Calculations on orthorhombic Li2Ag2VO4 (Amm2) with PBE+U yield a lattice parameter along the a axis of 5.850 angstrom, a lattice constant b of 9.263 angstrom and a unit cell dimension c of 9.743 angstrom. Calculations on monoclinic Mg2ZnO3 (C2/m) ((010) plane strained biaxially by -3%) with PBE yield a lattice parameter along the a axis of 5.087 angstrom, a lattice constant b of 9.252 angstrom, a unit cell dimension c of 5.078 angstrom, a mass per unit volume of 4.777 g/cm3, a ⟨d_NN⟩ of 2.068 angstrom and a shortest Zn–neighbor distance in the first coordination shell of 2.101 angstrom. With PBEsol, we obtain for cubic MnTe (Fm-3m) ((111) plane strained biaxially by +0.5%) (remark: not the ground state) a lattice parameter along the a axis of 5.600 angstrom, a mass per unit volume of 6.905 g/cm3, a ⟨d_NN⟩ of 2.800 angstrom, a shortest Te–neighbor distance in the first coordination shell of 2.800 angstrom, a d_max from Te to its first coordination shell of 2.800 angstrom and a perpendicular strain ε_⊥ along the (111) normal of -0.485 %. Experiment gives unstrained MnTe (hexagonal, P63/mmc) a density of 6 g/cm³ (298 K). Calculations on Si2CGe (P3m1) with PBEsol yield a lattice parameter along the a axis of 3.379 angstrom, a unit cell dimension c of 18.05 angstrom, a mass per unit volume of 3.932 g/cm3, a ⟨d_NN⟩ of 2.052 angstrom, a shortest C–neighbor distance in the first coordination shell of 1.893 angstrom and a d_max from C to its first coordination shell of 2.025 angstrom.